{"compound": "freestanding ZrO2 membrane with (111) faces and 6 cation layers, derived from the polar oIII polymorph (Pca2_1)", "system": "polarization along c, 1×2 surface cell, positive and negative polar surfaces bearing 2 OH⁻ and 2 H⁺ respectively, Y-doped (2 on Zr sites, with 1 O vacancy, per 92 Å² cell), dopants in the surface cation layer on the positive side", "method": "PBEsol on r2SCAN+rVV10 geometries", "remark": "the same calculation in r2SCAN+rVV10 missed its lab check", "E_seg(Y) relative to the slab's central layers (negative means segregation is preferred) [eV per Y]": -1.389}
{"compound": "freestanding HfO2 membrane with (010) faces and 6 cation layers, derived from the polar oIII polymorph (Pca2_1)", "system": "polar axis c, 2×1 cell, bare, doped with 2 Y for Hf and 1 O vacancy per 53 Å² cell, dopants in the second cation layer at the face with the higher vacuum level before doping", "method": "r2SCAN+rVV10", "remark": "this method missed its lab check; includes the doped film's leaving its phase with the dopants in the middle", "E_seg(Y) relative to the slab's central layers (negative means segregation is preferred) [eV per Y]": 0.261}
{"compound": "freestanding Hf0.5Zr0.5O2 membrane with (101) faces and 6 cation layers, derived from the tetragonal P42/nmc polymorph", "system": "indexed on a 3.6 × 3.6 × 5.2 Å cell, Hf and Zr in alternate planes, with 2 H2O taken up on each face, doped with 2 Y for Hf and 1 O vacancy per 45 Å² cell, dopants in the second cation layer at the face with the higher vacuum level before doping", "method": "one-shot HSE06 on r2SCAN+rVV10 orbitals and geometries", "remark": "the same calculation in r2SCAN+rVV10 missed its lab check", "E_seg(Y) relative to the slab's central layers (negative means segregation is preferred) [eV per Y]": -0.065}